First-principles data

r2SCAN predicts that interstitial Rh in amorphous Ru50Ti50 (optimized from starting points in the largest free-volume pockets, avg. over sites) (remark: not checked against measurements; a learned potential made the glass) has an E_sol vs. bulk Rh of -0.85 eV and a saddle-point solution energy of the lowest-barrier hop vs. bulk Rh of 0.40 eV. r2SCAN+rVV10 gives the Pt(001)/P4mm-PbTiO3(001)/Pt(001) junction in short circuit (25 cation planes thick, ending in TiO2, fcc Pt strained to fit the film, abrupt single-domain model, planes counted from the interface that the polarization points away from) (remark: not checked against measurements) a local cation–anion polar displacement normal to the interface at cation plane 1 of 0.28 Å, a local cation–anion polar displacement normal to the interface at cation plane 2 of 0.43 Å, a local cation–anion polar displacement normal to the interface at cation plane 3 of 0.33 Å, a local cation–anion polar displacement normal to the interface at cation plane 4 of 0.45 Å, a local cation–anion polar displacement normal to the interface at cation plane 5 of 0.33 Å and a local cation–anion polar displacement normal to the interface at cation plane 6 of 0.45 Å. ωB97M-V/C-PCM//B3LYP-D4 gives the aqueous cleavage of the Hf-O bond of Hf(OH)3-OY(OH)2(H2O) (a cluster model of doped or mixed HfO2) by HF (3 further explicit waters, etchant at 1 mol/L, a path on which the metal first binds the new group) (remark: this method missed its lab check; includes the metal's uptake of water; the metal may hold too few waters; forms with a further bridge, which can be much lower, were left out) a G(reactant complex) − G(separated reactants) at 25 °C of -139.3 kJ/mol, a ΔG‡(TS1) vs. separated reactants (Hf–F formation, 25 °C) of -118.6 kJ/mol, a Gibbs free energy of the intermediate (bond intact, new non-water ligand on the metal) relative to the separated reactants at 25 °C of -183.2 kJ/mol, a Gibbs energy at 25 °C of the second transition state, where the hafnium–oxygen bond breaks, referenced to infinitely separated reactants of -114.4 kJ/mol and a Gibbs free energy of the product complex relative to the separated reactants at 25 °C of -163.0 kJ/mol. r2SCAN on HSE06 geometries gives Ge on Si's site next to Zn on Si's site in diamond cubic Si in Fd-3m (charge -1, spin 1/2, about Cs symmetry, nucleus: Si with 4 Si at 2.36 Å, 3.81 Å from the atom with the most spin, mean of 2 alike) (remark: sensitive to the k-mesh) a net unpaired spin inside the atomic Voronoi polyhedron of 0.033 electrons. PW6B95-D3(BJ)//ωB97X-D3(BJ) gives the gas-phase ligand-exchange reaction MoO2I2 + SiH2Cl2 → MoH(O)2I + SiHCl2I (remark: not checked against measurements) a 298 K activation enthalpy for the singlet channel measured from the separated-reactant asymptote of 99.3 kJ/mol. rev-vdW-DF2//r2SCAN+rVV10 predicts that HBr adsorbed on monolayer WSe2 (freestanding) (intact molecule, surface coverage 0.66 nm^-2) (remark: not checked against measurements) has an adsorbate binding energy E_b (more negative = stronger binding) of -0.18 eV. ωB97M-V//r2SCAN+rVV10 gives HCOOH-adsorbed α-quartz SiO2 (0001) surface, 9.7 geminal silanol groups/nm² (intact molecule, surface coverage 0.70 nm^-2) (remark: the same calculation in r2SCAN+rVV10 missed its lab check) an adsorbate binding energy E_b (more negative = stronger binding) of -0.57 eV. HSE06 on r2SCAN geometries predicts that a Ga atom (bonded to 5 O; 3.26 Å from the defect) at an O vacancy holding two H (charge 0; as two H on metals; the missing O was bonded to 2 In, 1 Ga and 1 Zn; nearest metals Ga at 1.7 Å, Zn at 2.0 Å, In at 2.2 Å, In at 2.6 Å and Zn at 3.3 Å) in amorphous InGaZnO4 (cooled at 3 K/ps) (remark: such values missed their lab check; a learned potential made the glass) has a ⁷¹Ga NMR quadrupolar coupling parameter C_Q of 16.1 MHz. scalar-relativistic r2SCAN predicts that a single gas-phase pair of neutral Fe and Rb atoms (stationary Fe atom bombarded by Rb at the stated lab energy, classical treatment, repulsive wall only, lowest state found) (remark: not checked against measurements) has an elastic stopping cross section at 253 eV of 458 eV Å², an elastic stopping cross section at 759 eV of 862 eV Å², an elastic stopping cross section at 2530 eV of 1590 eV Å² and an elastic stopping cross section at 7591 eV of 2410 eV Å². one-shot HSE06 on r2SCAN+rVV10 orbitals and geometries predicts that a vacuum-separated ZrO2 (100) slab containing 6 cation planes and constructed from the non-centrosymmetric orthorhombic structure (space group Pca2_1) (bare slab, polar direction along c) (remark: not checked against measurements; the k-mesh can miss a band edge) has a χ (bulk CBM, two-surface average) of 2.92 eV. r2SCAN gives fcc Ir Σ3(111)[1-10] symmetrical tilt grain boundary with H solute (lowest-energy interstitial site, one solute atom per 0.77 nm²) (remark: this method missed its lab check) a solute segregation energy, referenced to an interstitial site in bulk Ir (negative values favour segregation) of -0.01 eV. transition-state theory on optB88-vdW//r2SCAN+rVV10 (no better than guessing on published processes) gives the initial uptake of tricarbonyl(trimethylenemethane)ruthenium after the inhibitor (dimethylamino)trimethylsilane (100 Pa; a layer with a one-molecule gap in each cell wherever it stays) on bare Mo(110) versus amorphous SiO2 with 4.1 OH per nm² (precursor at 10 Pa) (remark: r2SCAN+rVV10 missed its lab check on sticking probabilities; first steps on ideal surfaces, not a film's selectivity; one patch of a glass that a learned potential made; the limits are for a further step that takes 1 s or no time; the reference surface relaxed to a lower form; the slab has a lower form; this approach missed its lab check on selectivity; uptake on Mo(110) may be too high; uptake on SiO2 is rough) a lower limit of the common logarithm of the Mo(110)-to-SiO2 uptake-rate ratio at 250 °C of 13.7 and an upper limit of log10(R_Mo(110)/R_SiO2) for uptake at 250 °C of 15.8. scalar-relativistic r2SCAN predicts that a free cobalt atom (spin-unrestricted, lowest state obtained) (remark: r2SCAN's free Co atom has a configuration that isn't the lowest in CCSD(T)) has a net number of unpaired spins of 3 and a highest occupied orbital energy of -4.22 eV. HSE06 predicts that an O vacancy near the interface of amorphous HfO2 on amorphous InGaZn4O7 (0.6 Å into the amorphous InGaZn4O7 from interface 1, at a site bonded to 1 Ga + 1 Hf + 1 Zn) (remark: one site in one model) has a net spin magnetic moment in charge state 0 of 0.00 μB and a shortest Ga–Zn separation across the vacancy, charge state 0 of 3.11 Å. r2SCAN+rVV10 gives the reaction Mg(C5H5)2(g) + H* → MgC5H5* + C5H6(g) (exchange with a surface group; the molecule's C atom bonds to the surface group's H atom, and the rest of the molecule stays on the surface) at a surface P atom on H-covered GaP(001)-2×2 (one H on each dimer, 1.18 nm² cell) (remark: not checked against measurements) an E_a (relative to the adsorbed state) of 1.05 eV, an E_TS relative to separated reactants of 0.33 eV, a reverse reaction barrier relative to the adsorbed product state of 0.59 eV and an overall activation energy, largest rise from any state to a later one, with desorption included of 1.05 eV. dielectric-dependent range-separated hybrid r2SCAN predicts that O adatom on freestanding monolayer 1T-SnSe2 has a stable defect charge q (E_F = midgap) of 0.00 e, a highest thermodynamically stable charge state of 2 e and a lower limit of the stable charge-state range of 0.00 e. rev-vdW-DF2//r2SCAN+rVV10 gives the reaction O-[C4H12NSi]* + HfCpCl3 → O-Hf(C5H5)Cl2* + [C4H12NSi]Cl (HfCpCl3 = trichloro(cyclopentadienyl)hafnium) at a full inhibitor layer of bis(dimethylamino)dimethylsilane (bound by SiMe2(NMe2)2 + H* → SiC4H12N* + C2H7N; 1.7 per nm²) on non-crystalline HfO2 with 6.7 surface OH groups per square nanometer (1.19 nm² surface unit cell) (remark: not checked against measurements; one patch of a glass that a learned potential made) an E(adsorbed products) − E(separated reactants) of 0.45 eV and an energy of the separated products relative to the separated reactants of 0.33 eV. harmonic transition-state theory on RPBE//rev-vdW-DF2 predicts that the reaction Rh(Me-amd)(CO)2* → Rh(CO)2* + Me-amd* on Si-terminated MnP-type RhSi(011) (axes b < a < c) (Me-amd: N,N'-dimethylacetamidinate) (remark: no saddle, as the path falls straight to the products) has a log10 of the forward rate coefficient in s⁻¹ at 200 °C of 11.3, a log10 of the forward rate coefficient in s⁻¹ at 300 °C of 11.5, a log10 of the forward rate coefficient in s⁻¹ at 400 °C of 11.7 and a log10 of the reactive sticking probability at 300 °C of 0.0. PBEsol + Boltzmann transport with electron-phonon scattering predicts that CsCl-type TlY (remark: the same calculation in r2SCAN missed its lab check on Hall coefficients for a constant mean free path) has an ordinary R_H at 295 K (low-field limit, negative if electron-like) of -7.14 ×10⁻¹⁰ m³/C and a 295 K carrier Hall mobility (phonon scattering only) of 20 cm²/(V s). ωB97M-V//ωB97X-D3(BJ) gives the gas-phase abstraction Pt(CH3)2(cod) + OH → Pt(cyclo[CH2CH2CHCHCH2CHCHCH])(CH3)2 + H2O (cod: 1,5-cyclooctadiene) an Eckart tunnelling factor κ at 100 °C for the highest TS of 1, an Eckart tunnelling factor κ at 200 °C for the highest TS of 1, an Eckart tunnelling factor κ at 300 °C for the highest TS of 1 and an Eckart tunnelling factor κ at 400 °C for the highest TS of 1. r2SCAN+rVV10 gives Pca21-phase ZrO2 in which Si fills adjacent cation planes normal to a in turn, on 12.5% of the cation sites (fully relaxed Zr28Si4O64 supercell) a ⟨Z*⟩ of Si of 4.24 e, a ⟨Z*⟩ of Zr of 5.33 e and a ⟨Z*⟩ of O of -2.60 e. LAK on r2SCAN geometries predicts that an O atom (bonded to 1 Ga and 2 Zn; 3.71 Å from the defect) at interstitial H (charge +1; as a hydroxyl; nearest metals Ga at 2.3 Å, Zn at 2.4 Å, Zn at 2.5 Å, Zn at 2.6 Å and In at 3.1 Å) in amorphous InGaZnO_x (In/Ga/Zn molar ratio 1/1/2) (remark: such values missed their lab check; a learned potential made the glass) has a ¹⁷O quadrupolar coupling constant C_Q of 4.77 MHz. RPBE on r2SCAN geometries gives vacancy-mediated migration of nickel in copper in Fm-3m (replacing copper, with a copper-site vacancy as its partner) (remark: not checked against measurements) a migration barrier in all three dimensions of 0.99 eV, a highest saddle-point energy for solute jumps, relative to the most stable solute–vacancy pair of 0.99 eV and a binding energy of the solute–vacancy pair (positive values mean binding) of 0.00 eV. CCSD(T)-corrected RPA+rSE//r2SCAN+rVV10 gives HCl adsorbed on H-terminated diamond(111) (one H per surface C) (intact molecule, surface coverage 1.14 nm^-2) (remark: not checked against measurements) an adsorbate binding energy E_b (more negative = stronger binding) of -0.11 eV. r2SCAN predicts that normal Ga-O bond near the interface of a-Al2O3 on a-InGaZnO4 (1.1 Å into the amorphous InGaZnO4 from interface 2, total charge 0, reaction: Ga-O + H2 → Ga-H + H-O) (remark: one path at one site in one model; may include a change elsewhere in the stack; the bonds that change differ from those named; only H's modes are counted; not checked against measurements) has a ZPE correction to the forward barrier (H) of -0.058 eV, a ZPE(TS) − ZPE(initial state), D isotope of -0.041 eV, a zero-point vibrational energy correction to the reverse activation barrier, ordinary hydrogen (¹H) of -0.102 eV, a zero-point vibrational energy correction to the reverse activation barrier, deuterium isotope of -0.072 eV, a ZPE correction to the reaction energy (H) of 0.044 eV and a ZPE correction to the reaction energy (D) of 0.031 eV. a mean-field microkinetic model on rev-vdW-DF2 (worse than guessing on published processes) predicts that thermal ALD of Mo on Mo(110) from Mo(CH2CHCH2)4, then NH3, then H2 (doses: 10 Pa for 2 s then 100 Pa for 10 s then 100 Pa for 10 s, with 5 s purges) (remark: this model missed its lab check; the precursor already loosens a ligand as it lands; the model has no sink for the precursor's carbon, so any that stays limits growth; no growth of Mo, with solid MoC favoured; that may be false, as this functional puts deposition too far uphill) has a net Mo growth per cycle at 100 °C of 0.00 atoms/nm², a net Mo growth per cycle at 200 °C of 0.00 atoms/nm², a net Mo growth per cycle at 300 °C of 0.0087 atoms/nm² and a net Mo growth per cycle at 400 °C of 0.029 atoms/nm². harmonic transition-state theory on RPBE//rev-vdW-DF2 gives the reaction RuCp2* → Ru(Cp)* + (Cp)* on Al-terminated RuAl(100) (remark: the saddle is mainly another motion than the bond's breaking) a log10 of the reverse rate constant in s⁻¹ at 300 °C, per site at unit coverages of -19.2 and a log10 of the reactive sticking probability at 300 °C of -22.7. r2SCAN with semicore states gives an In atom (bonded to 6 O at 2.04 to 2.63 Å) in amorphous InGaZnO_x (In/Ga/Zn molar ratio 3/1/2) (pristine structure from quench run 4) (remark: such values missed their lab check, which had only other elements; a learned potential made the glass; the sign means little, as η is near 1) a nuclear quadrupole interaction constant C_Q(¹¹⁵In) of 171 MHz. LDA on r2SCAN+rVV10 geometries predicts that an unsupported (101) nanosheet comprising 6 cationic layers of t-HfO2 (P42/nmc) (indexed on a 3.6 × 3.6 × 5.2 Å cell, bare, doped with 1 Y for Hf and 1 interstitial H per 45 Å² cell, dopants in the middle layers) (remark: not checked against measurements; the doped film is only metastable) has a solution energy (taking up bixbyite Y2O3 and H2O and giving off monoclinic HfO2) of 0.142 eV per Y and a magnitude of the dopant-induced change in the vacuum potential step across the slab of 0.14 eV. r2SCAN gives a Zn atom (neighbours O at 1.99, 2.00 and 2.04 Å; H at 1.66 Å; nearest metal Zn at 2.97 Å; 1.66 Å from the defect) at interstitial H (charge -1; as H on metal; nearest metals Zn at 1.7 Å, Zn at 1.7 Å, In at 2.7 Å, In at 3.0 Å and Zn at 3.0 Å) in amorphous In-Zn oxide (In:Zn = 1:5) (remark: such values missed their lab check; a learned potential made the glass; usually not the lowest form at this charge) a ⁶⁷Zn C_Q of -18.1 MHz and an electric-field-gradient (EFG) asymmetry η of 0.48. G0W0@r2SCAN + r2SCAN relaxation energies predicts that an arsenic interstitial in zinc-blende ZnSe (remark: a lower state may be missing; a charge may not be stable; the host's gap may be too narrow; not converged with the cell's size; not checked against measurements) has a charge-state transition level (+2/+1) referenced to the VBM of 0.53 eV, a charge-state transition level (+1/0) referenced to the VBM of 1.74 eV and an acceptor ionization energy (0/-1) of 1.88 eV. ωB97M-V/SMD//B3LYP-D4 gives the transition state in the aqueous cleavage of the Si-Si bond of SiH2(SiH3)-SiH3 (a cluster model of silicon) by water (3 further explicit waters, in pure water, direct path with no adduct; at this point: Si-O forms, Si-Si breaks and 4 H transfers) a Wiberg bond order (WBO) of the silicon–silicon bond to the leaving group of 0.11, an IAO charge on the central Si atom of 0.80 e, an IAO charge on the leaving Si of -0.22 e and a WBI of the forming Si–O bond of 0.67.